First-principles data

Compound	Space group	Functional	E$_f$ [eV per atom]
tetragonal MgZrBi	P4/nmm	r2SCAN	-0.4
L21 LuAu$_2$In	-	r2SCAN	-0.7
hexagonal RbHg(NO$_3$)Cl$_2$	P6$_3$/mmc	r2SCAN+rVV10	-1.0
cubic NbGe	Fm-3m	r2SCAN	-0.2
rhombohedral Mn$_3$WO$_6$	R-3	r2SCAN+rVV10	-2.1
NaLiCdO2	P3m1	r2SCAN	-1.5
tetragonal CuAlSnSe$_4$	I-4	r2SCAN	-0.6
monoclinic AgMg$_2$InS$_4$	Cm	r2SCAN	-1.1
trigonal Sc$_3$Sb$_2$Se	P-3m1	r2SCAN	-1.3
orthorhombic RbHfF$_5$	Cmce	r2SCAN	-3.9
orthorhombic AlHf$_{15}$N$_8$	Imm2	r2SCAN	-1.2
VCuAl2	P4/mmm	r2SCAN	-0.3
V$_4$AlC$_3$ MAX phase	-	r2SCAN	-0.6
tetragonal HgSb$_2$	I4$_1$22	r2SCAN+rVV10	0.1
orthorhombic BaZn$_2$As$_2$	-	r2SCAN	-0.8
orthorhombic Tb$_2$Rh$_3$Sn$_5$	Cmc2$_1$	r2SCAN	-0.8
HgCd2O3	Immm	r2SCAN	-0.9
rhombohedral Au$_8$Zn$_2$Sb	R-3c	r2SCAN	0.0
orthorhombic K$_2$MgS$_2$	Ibam	r2SCAN	-1.5
orthorhombic Li$_3$VO$_4$	Pmn2$_1$	r2SCAN	-2.6
triclinic Li$_2$Mn$_5$Si$_5$O$_{16}$	P1	r2SCAN+U	-2.6
PmTiSbO6	P312	HSE06	-2.7
orthorhombic Li$_2$Co$_3$B$_2$	Pbam	r2SCAN	-0.1
Ruddlesden-Popper Ba$_2$ZrO$_4$	I4/mmm	r2SCAN0	-3.4